Computed values

Crystal; Method; Remark; Valence offset (film less substrate) [eV]; Conduction offset (film less substrate) [eV]
Fm-3m LiCl(100) on Pnma Sr3GeO(010); r2SCAN+rVV10 with HSE06 band edges; -; -7.15; 0.0891
film of rhombohedral Ba3Nb2O8 (01-12) on tetragonal LaCuOSe (102); r2SCAN+rVV10 with HSE06 band edges; -; -3.42; 0.151
R-3m NaLuS2(0001) on R-3m RbDyO2(10-14); r2SCAN+rVV10 with HSE06 band edges; 4f levels left out; 0.508; -1.28
film of cubic SiC2N4 (110) on monoclinic TiS3 (10-1); r2SCAN+rVV10 with HSE06 band edges; -; -1.64; 2.84
film of orthorhombic perovskite NaMgF3 (001) on tetragonal BaSrTi2O6 (100) [perovskite (110)]; r2SCAN+rVV10 with HSE06 band edges; -; -3.16; 3.15
film of cubic NaBr (100) on orthorhombic CsS (101), lattice match 3; r2SCAN+rVV10 with HSE06 band edges; -; -2.79; -0.151
film of cubic KMgF3 (100) on tetragonal MgAs4 (101); r2SCAN+rVV10 with HSE06 band edges; -; -5.55; 2.85
Fm-3m NaF(100) on I4/mmm CaO2(001), fit 2; r2SCAN+rVV10 with HSE06 band edges; -; -2.35; 1.38
film of cubic CaSe (100) on mullite-type Bi2Al4O9 (100); r2SCAN+rVV10 with HSE06 band edges; -; 0.532; -0.481
film of monoclinic MgMoO4 (110) on cubic CdS (110); r2SCAN+rVV10 with HSE06 band edges; -; -1.83; 1.17
film of cubic NaBr (100) on cubic GeTe (100), lattice match 2; r2SCAN+rVV10 with HSE06 band edges; -; -2.63; 2.43
film of rock-salt KF (100) on monoclinic AlGa3N4 (010) [wurtzite (11-20)]; r2SCAN+rVV10 with HSE06 band edges; -; -4.46; 0.204
film of hexagonal GaS (0001) on trigonal Ge2Sb2Te5 (0001); r2SCAN+rVV10 with HSE06 band edges; -; -1.45; 0.496
Fm-3m MgO(100) on R3m GeTe(11-20); r2SCAN+rVV10 with HSE06 band edges; -; -1.57; 4.41
film of cubic CuBr (110) on cubic CsPbF3 (110); r2SCAN+rVV10 with HSE06 band edges; -; -0.467; -1.04
film of cubic SrF2 (111) on rhombohedral Al2O3 (0001); r2SCAN+rVV10 with HSE06 band edges; -; -2.11; -1.24
film of anti-bixbyite Mg3P2 (110) on orthorhombic LaYO3 (100); r2SCAN+rVV10 with HSE06 band edges; -; 1.93; -2.19
Pca21 HfO2(100) on P43212 ZnP2(001); r2SCAN+rVV10 with HSE06 band edges; -; -3.14; 0.772
film of cubic ZnS (111)A on trigonal AgScSe2 (10-10); r2SCAN+rVV10 with HSE06 band edges; -; -1.75; 0.299
film of rhombohedral BaTiF6 (11-20) on rhombohedral SrNiF6 (10-10); r2SCAN+rVV10 with HSE06 band edges; -; 0.0578; 2.86
film of tetragonal ZrO2 (100) on tetragonal GeO2 (110), lattice match 2; r2SCAN+rVV10 with HSE06 band edges; -; -0.410; 1.53
film of tetragonal SnO (001) on trigonal Si3N4 (10-10); r2SCAN+rVV10 with HSE06 band edges; -; 1.81; -4.09
film of orthorhombic Ta3N5 (110) on rhombohedral ZnPtF6 (01-12); r2SCAN+rVV10 with HSE06 band edges; -; 1.79; -0.242
film of cubic SrF2 (111) on tetragonal Zr3GeO8 (001); r2SCAN+rVV10 with HSE06 band edges; -; -2.35; 1.01